Formula & Space group & Case & Method & Result \\
\hline
RhRuNi$_{2}$ & Cm & 99Ru Mössbauer spectroscopy & DFT-r2SCAN & Ru isomer shift relative to Ru metal 0.04 mm/s; e²qQ for Ru 0.15 mm/s; main component V$_{zz}$ of the EFG tensor at Ru 1.87 ×10²¹ V/m²; Ru-site field-gradient asymmetry parameter 0.13 \\
RuVCl6 & P31m & 99Ru Mössbauer spectrum & r2SCAN+rVV10 & Ru isomer shift relative to Ru metal -0.58 mm/s; e²qQ for Ru 0.90 mm/s; main component V$_{zz}$ of the EFG tensor at Ru 11.6 ×10²¹ V/m²; Ru-site field-gradient asymmetry parameter 0.43 \\
PdRuY$_{2}$ & P4/mmm & 99Ru Mössbauer spectroscopy & DFT-r2SCAN & Ru isomer shift relative to Ru metal -0.13 mm/s; e²qQ for Ru 0.32 mm/s; main component V$_{zz}$ of the EFG tensor at Ru 4.17 ×10²¹ V/m²; Ru-site field-gradient asymmetry parameter 0.00 \\
LaScRuGe2 & I-4m2 & 99Ru Mössbauer spectrum & DFT-r2SCAN & Ru isomer shift relative to Ru metal -0.46 mm/s; e²qQ for Ru 0.00 mm/s; main component V$_{zz}$ of the EFG tensor at Ru 0.059 ×10²¹ V/m²; Ru-site field-gradient asymmetry parameter 0.00 \\
RuCr$_{3}$Zr$_{2}$ & Cmcm & 99Ru Mössbauer spectroscopy & DFT-r2SCAN & Ru isomer shift relative to Ru metal 0.17 mm/s; e²qQ for Ru 0.47 mm/s; main component V$_{zz}$ of the EFG tensor at Ru 6.12 ×10²¹ V/m²; Ru-site field-gradient asymmetry parameter 0.57 \\
RuTmB$_{2}$ & Pnma & 99Ru Mössbauer spectroscopy & DFT-r2SCAN & Ru isomer shift relative to Ru metal -0.18 mm/s; e²qQ for Ru 0.49 mm/s; main component V$_{zz}$ of the EFG tensor at Ru 6.35 ×10²¹ V/m²; Ru-site field-gradient asymmetry parameter 0.79 \\
Na3Cd2RuO6 & C2/m & 99Ru Mössbauer spectrum & DFT-r2SCAN & Ru isomer shift relative to Ru metal 0.04 mm/s; e²qQ for Ru -0.18 mm/s; main component V$_{zz}$ of the EFG tensor at Ru -2.28 ×10²¹ V/m²; Ru-site field-gradient asymmetry parameter 0.30 \\
Sn$_{2}$PdRuNb$_{2}$ & I$\bar{4}$2d & 99Ru Mössbauer spectroscopy & DFT-r2SCAN & Ru isomer shift relative to Ru metal -0.04 mm/s; e²qQ for Ru 0.10 mm/s; main component V$_{zz}$ of the EFG tensor at Ru 1.26 ×10²¹ V/m²; Ru-site field-gradient asymmetry parameter 0.00 \\
Ru$_{2}$Y$_{3}$Ge$_{3}$ & Cmcm & 99Ru Mössbauer spectroscopy & DFT-r2SCAN & Ru isomer shift relative to Ru metal -0.39 mm/s; e²qQ for Ru -0.44 mm/s; main component V$_{zz}$ of the EFG tensor at Ru -5.65 ×10²¹ V/m²; Ru-site field-gradient asymmetry parameter 0.59 \\
RuNiY$_{2}$ & Fm$\bar{3}$m & 99Ru Mössbauer spectroscopy & DFT-r2SCAN & Ru isomer shift relative to Ru metal 0.03 mm/s; e²qQ for Ru 0.00 mm/s \\
SnZrRu$_{2}$ & P4/mmm & 99Ru Mössbauer spectroscopy & DFT-r2SCAN & Ru isomer shift relative to Ru metal -0.52 mm/s; e²qQ for Ru -0.26 mm/s; main component V$_{zz}$ of the EFG tensor at Ru -3.35 ×10²¹ V/m²; Ru-site field-gradient asymmetry parameter 0.67 \\
Ru$_{2}$LiB$_{2}$ & P4/mbm & 99Ru Mössbauer spectroscopy & DFT-r2SCAN & Ru isomer shift relative to Ru metal -0.38 mm/s; e²qQ for Ru 0.16 mm/s; main component V$_{zz}$ of the EFG tensor at Ru 2.08 ×10²¹ V/m²; Ru-site field-gradient asymmetry parameter 0.69 \\
tetragonal LaRuRhP2 & I-4m2 & Ru-99 Mossbauer data & DFT-r2SCAN & Ru isomer shift relative to Ru metal -0.40 mm/s; e²qQ for Ru 0.00 mm/s \\
RuMo$_{4}$V$_{5}$ & P4/mmm & 99Ru Mössbauer spectroscopy & DFT-r2SCAN & Ru isomer shift relative to Ru metal 0.06 mm/s; e²qQ for Ru -0.42 mm/s; main component V$_{zz}$ of the EFG tensor at Ru -5.43 ×10²¹ V/m²; Ru-site field-gradient asymmetry parameter 0.00 \\
IrRuFeGe & F$\bar{4}$3m & 99Ru Mössbauer spectroscopy & DFT-r2SCAN & Ru isomer shift relative to Ru metal -0.61 mm/s; e²qQ for Ru 0.00 mm/s \\
Ir$_{5}$RuV$_{6}$ & Cmmm & 99Ru Mössbauer spectroscopy & DFT-r2SCAN & Ru isomer shift relative to Ru metal 0.05 mm/s; e²qQ for Ru 0.45 mm/s; main component V$_{zz}$ of the EFG tensor at Ru 5.84 ×10²¹ V/m²; Ru-site field-gradient asymmetry parameter 0.24 \\